Computed values

[SevenNet-0 (machine-learned potential)] LaScSi (No. 139): formation energy per atom = -0.64 eV atom⁻¹
[rev-vdW-DF2] Bi₃SbS₂Te₄ (No. 8), nanosheet, 1 layer: formation energy per atom = -0.21 eV atom⁻¹
[DFT-PBEsol] LiScS₂ (No. 166) (remark: doubtful: it includes the strain energy of another functional's geometry): formation energy per atom = -1.82 eV atom⁻¹
[DFT-PBEsol] C40 TaSi₂ (remark: doubtful: it includes the strain energy of another functional's geometry): formation energy per atom = -0.58 eV atom⁻¹ [measured: formation enthalpy -119.3 kJ/mol, or -0.4122 eV/atom (298 K)]
[revPBE] TaWSi₄ (No. 65) (remark: doubtful: it includes the strain energy of another functional's geometry): formation energy per atom = -0.33 eV atom⁻¹
[PET-OMat-S (machine-learned potential)] HfTi₂Fe (No. 123): formation energy per atom = -0.13 eV atom⁻¹
[PET-OMat-S (machine-learned potential)] anticotunnite Rb₂S: formation energy per atom = -0.98 eV atom⁻¹ [measured: Rb2S (Fm-3m): formation enthalpy -83.2 kcal/mol (298 K)]
[DFT-r2SCAN] rutile HfO₂: formation energy per atom = -3.76 eV atom⁻¹ [measured: HfO2 (phase not stated): formation enthalpy -271.5 kcal/mol (298 K)]
[PET-OMAD-S+D3(BJ) (machine-learned potential)] In2Ga2P2SbAs (Cm): formation energy per atom = -0.12 eV atom⁻¹
[SevenNet-0 (machine-learned potential)] AlB2-type MoB₂: formation energy per atom = -0.37 eV atom⁻¹ [measured: formation enthalpy -96.2 kJ/mol (hexagonal, 298 K)]
[DFT (LDA)] SnPbSi₂Ge₄ (No. 6): formation energy per atom = 0.17 eV atom⁻¹
[DFT-PBE] WMoS₄ (No. 12) (remark: doubtful: it includes the strain energy of another functional's geometry): formation energy per atom = -0.91 eV atom⁻¹
[DFT-PBE] Cs₂H₄AsPO₈ (No. 6): formation energy per atom = -1.61 eV atom⁻¹
[DFT (LDA)] Ge₆Te₅S, nanosheet: formation energy per atom = 0.04 eV atom⁻¹
[SevenNet-l3i5 (machine-learned potential)] In₄Al₂PAs₅ (No. 8): formation energy per atom = -0.32 eV atom⁻¹
[DFT-PBE] ZnSnO₃ (No. 12): formation energy per atom = -1.51 eV atom⁻¹
[SevenNet-0 (machine-learned potential)] Bi4O4IBr3 (Pm): formation energy per atom = -1.08 eV atom⁻¹
[PET-OMat-S (machine-learned potential)] TiAs (No. 194): formation energy per atom = -0.91 eV atom⁻¹
[DFT-PBE] Ga2Al2As3Sb (R3m): formation energy per atom = -0.31 eV atom⁻¹
[PET-MAD-S 1.6 (machine-learned potential)] TiNbSi4 (F222): formation energy per atom = -0.54 eV atom⁻¹
[SevenNet-l3i5 (machine-learned potential)] CdInGaSe₄ (No. 82): formation energy per atom = -0.61 eV atom⁻¹
[r2SCAN+D4] AgTe₃ (No. 229): formation energy per atom = -0.01 eV atom⁻¹
[DFT (LDA)] InTe (P63/mmc) (remark: doubtful: it includes the strain energy of another functional's geometry): formation energy per atom = -0.27 eV atom⁻¹ [measured: InTe (I4/mcm): formation enthalpy -17.2 kcal/mol (298 K)]
[DFT-PBE] In₂AlGaMg₂O₈ (No. 6): formation energy per atom = -2.21 eV atom⁻¹